Calculated properties

- B2 AgCd, r2SCAN-optimized geometry: PBEsol + Boltzmann transport with a constant mean free path (remark: not checked against measurements; the lattice has imaginary phonons at 295 K in one or more functionals) three-axis-averaged transverse orbital Δρ/ρ(0) at Bℓ = 100 T nm (ℓ the mean free path) 0.76 %, three-axis-averaged transverse orbital Δρ/ρ(0) at Bℓ = 1000 T nm (ℓ the mean free path) 18 %, orbital Δρ∥/ρ0 averaged over three axes at Bℓ = 100 T·nm 0.18 %, orbital Δρ∥/ρ0 averaged over three axes at Bℓ = 1000 T·nm 6.6 %
- Sr2Bi3 [Pnna], r2SCAN structure, axes c < b < a: r2SCAN + spin-orbit coupling + Boltzmann transport with a constant mean free path (remark: not checked against measurements; without dispersion, so weakly bound layers or chains may lie too far apart) three-axis-averaged transverse orbital Δρ/ρ(0) at Bℓ = 100 T nm (ℓ the mean free path) 2.7 %, three-axis-averaged transverse orbital Δρ/ρ(0) at Bℓ = 1000 T nm (ℓ the mean free path) 110 %, orbital Δρ∥/ρ0 averaged over three axes at Bℓ = 100 T·nm 0.54 %, orbital Δρ∥/ρ0 averaged over three axes at Bℓ = 1000 T·nm 5.1 %
- hexagonal LaRh₃Ga₂ [P6/mmm], r2SCAN-optimized geometry: PBEsol + Boltzmann transport with a constant mean free path (remark: not checked against measurements) three-axis-averaged transverse orbital Δρ/ρ(0) at Bℓ = 100 T nm (ℓ the mean free path) 1.4 %, three-axis-averaged transverse orbital Δρ/ρ(0) at Bℓ = 1000 T nm (ℓ the mean free path) 31 %, orbital Δρ∥/ρ0 averaged over three axes at Bℓ = 100 T·nm 0.77 %, orbital Δρ∥/ρ0 averaged over three axes at Bℓ = 1000 T·nm 12 %
- orthorhombic Zr₃Cu₄Si₄ [Immm], r2SCAN-optimized geometry with lattice parameters a < b < c: PBEsol + Boltzmann transport with a constant mean free path (remark: not checked against measurements) three-axis-averaged transverse orbital Δρ/ρ(0) at Bℓ = 100 T nm (ℓ the mean free path) 1.6 %, three-axis-averaged transverse orbital Δρ/ρ(0) at Bℓ = 1000 T nm (ℓ the mean free path) 46 %, orbital Δρ∥/ρ0 averaged over three axes at Bℓ = 100 T·nm 0.87 %, orbital Δρ∥/ρ0 averaged over three axes at Bℓ = 1000 T·nm 18 %
- BaPd2Sb2 [P4/nmm], r2SCAN structure: HSE06 + Boltzmann transport with a constant mean free path (remark: not checked against measurements) three-axis-averaged transverse orbital Δρ/ρ(0) at Bℓ = 100 T nm (ℓ the mean free path) 3.8 %, three-axis-averaged transverse orbital Δρ/ρ(0) at Bℓ = 1000 T nm (ℓ the mean free path) 71 %, orbital Δρ∥/ρ0 averaged over three axes at Bℓ = 100 T·nm 2.0 %, orbital Δρ∥/ρ0 averaged over three axes at Bℓ = 1000 T·nm 21 %
- cubic Li₂Pd₃B [P4₃32], r2SCAN-optimized geometry: HSE06 + Boltzmann transport with a constant mean free path (remark: not checked against measurements) three-axis-averaged transverse orbital Δρ/ρ(0) at Bℓ = 100 T nm (ℓ the mean free path) 3.1 %, three-axis-averaged transverse orbital Δρ/ρ(0) at Bℓ = 1000 T nm (ℓ the mean free path) 100 %, orbital Δρ∥/ρ0 averaged over three axes at Bℓ = 100 T·nm 1.2 %, orbital Δρ∥/ρ0 averaged over three axes at Bℓ = 1000 T·nm 16 %
- tetragonal Nb₅Se₄ [I4/m], r2SCAN-optimized geometry: LAK + Boltzmann transport with a constant mean free path (remark: not checked against measurements) three-axis-averaged transverse orbital Δρ/ρ(0) at Bℓ = 100 T nm (ℓ the mean free path) 3.2 %, three-axis-averaged transverse orbital Δρ/ρ(0) at Bℓ = 1000 T nm (ℓ the mean free path) 71 %, orbital Δρ∥/ρ0 averaged over three axes at Bℓ = 100 T·nm 1.8 %, orbital Δρ∥/ρ0 averaged over three axes at Bℓ = 1000 T·nm 30 %
- orthorhombic molybdenum monoboride, relaxed using the r2SCAN functional, c the shortest axis and b the longest: LAK + Boltzmann transport with a constant mean free path (remark: not checked against measurements) three-axis-averaged transverse orbital Δρ/ρ(0) at Bℓ = 100 T nm (ℓ the mean free path) 0.74 %, three-axis-averaged transverse orbital Δρ/ρ(0) at Bℓ = 1000 T nm (ℓ the mean free path) 24 %, orbital Δρ∥/ρ0 averaged over three axes at Bℓ = 100 T·nm 0.45 %, orbital Δρ∥/ρ0 averaged over three axes at Bℓ = 1000 T·nm 16 %
- orthorhombic CaPtGe₂ [Immm], r2SCAN-optimized geometry with lattice parameters a < b < c: r2SCAN + Boltzmann transport with a constant mean free path (remark: not checked against measurements) three-axis-averaged transverse orbital Δρ/ρ(0) at Bℓ = 100 T nm (ℓ the mean free path) 2.3 %, three-axis-averaged transverse orbital Δρ/ρ(0) at Bℓ = 1000 T nm (ℓ the mean free path) 55 %, orbital Δρ∥/ρ0 averaged over three axes at Bℓ = 100 T·nm 1.3 %, orbital Δρ∥/ρ0 averaged over three axes at Bℓ = 1000 T·nm 26 %
- MoSi2-type Au₂Al, r2SCAN-optimized geometry: HSE06 + Boltzmann transport with a constant mean free path (remark: not checked against measurements; the lattice has imaginary phonons at 295 K in one or more functionals) three-axis-averaged transverse orbital Δρ/ρ(0) at Bℓ = 100 T nm (ℓ the mean free path) 0.57 %, three-axis-averaged transverse orbital Δρ/ρ(0) at Bℓ = 1000 T nm (ℓ the mean free path) 24 %, orbital Δρ∥/ρ0 averaged over three axes at Bℓ = 100 T·nm 0.37 %, orbital Δρ∥/ρ0 averaged over three axes at Bℓ = 1000 T·nm 16 %
- LaAuSb [P63/mmc], r2SCAN structure: LAK + Boltzmann transport with a constant mean free path (remark: not checked against measurements; without dispersion, so weakly bound layers or chains may lie too far apart; its Fermi surface is small, so slight doping could change this greatly) three-axis-averaged transverse orbital Δρ/ρ(0) at Bℓ = 100 T nm (ℓ the mean free path) 16 %, three-axis-averaged transverse orbital Δρ/ρ(0) at Bℓ = 1000 T nm (ℓ the mean free path) 380 %, orbital Δρ∥/ρ0 averaged over three axes at Bℓ = 100 T·nm 5.5 %, orbital Δρ∥/ρ0 averaged over three axes at Bℓ = 1000 T·nm 29 %
- ScRh3Si7 [R-3c], r2SCAN structure: r2SCAN + Boltzmann transport with a constant mean free path (remark: not checked against measurements) three-axis-averaged transverse orbital Δρ/ρ(0) at Bℓ = 100 T nm (ℓ the mean free path) 1.2 %, three-axis-averaged transverse orbital Δρ/ρ(0) at Bℓ = 1000 T nm (ℓ the mean free path) 63 %, orbital Δρ∥/ρ0 averaged over three axes at Bℓ = 100 T·nm 0.54 %, orbital Δρ∥/ρ0 averaged over three axes at Bℓ = 1000 T·nm 17 %